First-principles data

compound; symmetry; case; method; remark; energy of formation [eV]
CaIr4Zn8; #139; V_{Zn}^0 (next to 1 Ca, 4 Ir and 5 Zn), 26-atom cell, from the pure elements; HSE06; doubtful: it includes the strain energy of another functional's geometry; 1.31
Mg2NbRh4In; P4/mmm; neutral In-on-Nb antisite, 32-atom cell, from the pure elements; PBEsol; -; -0.07